PBEsol run on Si(100)-(2×1), with one H on each dimer atom, band of the antisymmetric Si-O stretch of O bonded to C and Si (mixed with the O-C stretch of CH3 bonded to O; one mode per cell) at the reacting site after the step Si-H* + Si(nPr)(OMe)3 → Si-Si(nPr)(OMe)2* + MeOH, 1.2 nm² cell (remark: the product may have lower forms) finished: harmonic vibrational wavenumber ν̃ = 792 cm-1
r2SCAN+rVV10 run on hydroxylated (101) face of α-cristobalite SiO2 with 4.9 OH nm⁻² present as single silanols, band of the O-H stretch of weakly hydrogen-bonded OH bonded to Si (the lower in wavenumber of 2 such; one mode per cell) at the reacting site before the step O-H* + SiH2I2 → O-SiH2I* + HI, 1.6 nm² supercell (remark: such values missed their lab check in r2SCAN+rVV10) finished: harmonic vibrational wavenumber ν̃ = 3697 cm-1, harmonic band position after H → D exchange = 2693 cm-1